DFT (PBEsol) gives trigonal YAl2Si2 [#164] a resistivity times mean free path, ρλ (along c) of 95.07 10⁻¹⁶ Ω m².
DFT (PBEsol) gives rhombohedral Hf2CO [#160] (on the lattice of Hf2CN) a resistivity times mean free path, ρλ (along c) of 15.14 10⁻¹⁶ Ω m².
DFT (r2SCAN) gives trigonal Ni2Ga3 [#164] (+1% biaxial strain in the (0001) plane) a resistivity times mean free path, ρλ (along c) of 18.46 10⁻¹⁶ Ω m² and a mean in-plane stress, positive in tension of 2.809 GPa.
DFT (PBEsol) predicts that C15 TaV2 [#227] (+3% biaxial strain in the (001) plane) has a resistivity times mean free path, ρλ (along c) of 9.071 10⁻¹⁶ Ω m², an energy relative to the unstrained cell of 16.73 meV/atom and a mean in-plane stress, positive in tension of 6.505 GPa.
DFT (PBEsol) gives CaPd2Si2 [I4/mmm] (on the lattice of CaNi2Si2) a resistivity times mean free path, ρλ (along c) of 10.61 10⁻¹⁶ Ω m².
DFT (r2SCAN) gives D022 NbGa3 (+0.75% biaxial strain in the (001) plane) a resistivity times mean free path, ρλ (along c) of 44.02 10⁻¹⁶ Ω m², an energy relative to the unstrained cell of 1.852 meV/atom and a mean in-plane stress, positive in tension of 2.482 GPa.
DFT (PBEsol) gives hcp lanthanum metal (at 8 GPa) a resistivity times mean free path, ρλ (along c) of 5.281 10⁻¹⁶ Ω m².
DFT (r2SCAN) gives hexagonal TiNbCu2 [#187] a resistivity times mean free path, ρλ (along c) of 12.43 10⁻¹⁶ Ω m².
DFT (PBEsol) gives hexagonal Sc2In [#194] a resistivity times mean free path, ρλ (along c) of 8.316 10⁻¹⁶ Ω m².
DFT (PBEsol) predicts that Nb2VN3 [P-6m2] has a resistivity times mean free path, ρλ (along c) of 94.28 10⁻¹⁶ Ω m².
DFT (PBEsol) predicts that AuAg2Sb [P3m1] has a resistivity times mean free path, ρλ (along c) of 11.99 10⁻¹⁶ Ω m².
DFT (PBEsol) predicts that B2 CoAl [Pm-3m] (-1% uniaxial strain along [001]) has a resistivity times mean free path, ρλ (along c) of 17.96 10⁻¹⁶ Ω m², an energy relative to the unstrained cell of 0.911 meV/atom and a uniaxial stress, positive in tension of -2.595 GPa.
DFT (r2SCAN) predicts that trigonal Nb2ZrC3 [#164] has a resistivity times mean free path, ρλ (along c) of 12.80 10⁻¹⁶ Ω m².
DFT (r2SCAN) predicts that TiCuAl2 [P3m1] has a resistivity times mean free path, ρλ (along c) of 19.06 10⁻¹⁶ Ω m².
DFT (PBEsol) gives tetragonal RuNi [#123] a resistivity times mean free path, ρλ (along c) of 4.505 10⁻¹⁶ Ω m².
DFT (PBEsol) gives L12 TiPd3 (-1.6% uniaxial strain along [001]) a resistivity times mean free path, ρλ (along c) of 32.02 10⁻¹⁶ Ω m², an energy relative to the unstrained cell of 2.081 meV/atom and a uniaxial stress, positive in tension of -2.962 GPa.
DFT (PBEsol) predicts that tetragonal HfZrC2 [#123] has a resistivity times mean free path, ρλ (along c) of 29.29 10⁻¹⁶ Ω m².
DFT (PBEsol) predicts that rhombohedral barium silicide (BaSi2) [#166] has a resistivity times mean free path, ρλ (along c) of 25.42 10⁻¹⁶ Ω m².
DFT (r2SCAN) gives tetragonal TiAg [#129] (on the lattice of TiCd) a resistivity times mean free path, ρλ (along c) of 13.90 10⁻¹⁶ Ω m².
DFT (PBEsol) gives Hf2TaC3 [P-3m1] a resistivity times mean free path, ρλ (along c) of 13.31 10⁻¹⁶ Ω m², a shear modulus (Hill average) of 214.1 GPa, a Young's modulus (Hill average) of 513.8 GPa, an elastic constant C11 of 561.5 GPa, an elastic constant C12 of 137.6 GPa and an elastic constant C13 of 157.6 GPa.
DFT (PBEsol) predicts that hexagonal SrIn2 [#194] has a resistivity times mean free path, ρλ (along c) of 129.8 10⁻¹⁶ Ω m².
DFT (r2SCAN) gives beta-lithium aluminide (-2% biaxial strain in the (001) plane) a resistivity times mean free path, ρλ (along c) of 33.54 10⁻¹⁶ Ω m², an energy relative to the unstrained cell of 3.339 meV/atom and a mean in-plane stress, positive in tension of -1.812 GPa.
DFT (PBEsol) predicts that WMoN [I-4m2] has a resistivity times mean free path, ρλ (along c) of 10.35 10⁻¹⁶ Ω m².
DFT (PBEsol) predicts that hexagonal beryllium (Be) [#194] (+1.2% uniaxial strain along [0001]) has a resistivity times mean free path, ρλ (along c) of 27.12 10⁻¹⁶ Ω m², an energy relative to the unstrained cell of 1.385 meV/atom and a uniaxial stress, positive in tension of 4.680 GPa.
DFT (r2SCAN) predicts that hexagonal tantalum mononitride (TaN) [#194] has a resistivity times mean free path, ρλ (along c) of 16.62 10⁻¹⁶ Ω m² and an energy relative to the WC type structure of 271.3 meV/atom.
DFT (r2SCAN) gives Zr2HfN3 [P-3m1] (on the lattice of Zr2TiN3) a resistivity times mean free path, ρλ (along c) of 7.688 10⁻¹⁶ Ω m².
DFT (PBEsol) gives delta-Al3Ni2 (at 6 GPa) a resistivity times mean free path, ρλ (along c) of 18.17 10⁻¹⁶ Ω m².
DFT (PBE) gives CsCl-type ZrRu (-1.5% biaxial strain in the (001) plane) a resistivity times mean free path, ρλ (along c) of 17.58 10⁻¹⁶ Ω m², an energy relative to the unstrained cell of 8.696 meV/atom and a mean in-plane stress, positive in tension of -5.369 GPa.
DFT (r2SCAN) gives hcp Re [P63/mmc] a resistivity times mean free path, ρλ (along c) of 4.573 10⁻¹⁶ Ω m².
DFT (r2SCAN) predicts that L12 PdCu3 [Pm-3m] (+1.6% biaxial strain in the (001) plane, other dimensions held) has a resistivity times mean free path, ρλ (along c) of 8.256 10⁻¹⁶ Ω m², an energy relative to the unstrained cell of 6.676 meV/atom and a mean in-plane stress, positive in tension of 5.182 GPa.
DFT (r2SCAN) gives TiCuAl4 [I4/mmm] a resistivity times mean free path, ρλ (along c) of 7.083 10⁻¹⁶ Ω m².
DFT (PBEsol) gives rock-salt HfC [Fm-3m] (+1.5% uniaxial strain along [001]) a resistivity times mean free path, ρλ (along c) of 25.96 10⁻¹⁶ Ω m², an energy relative to the unstrained cell of 4.060 meV/atom and a uniaxial stress, positive in tension of 6.949 GPa.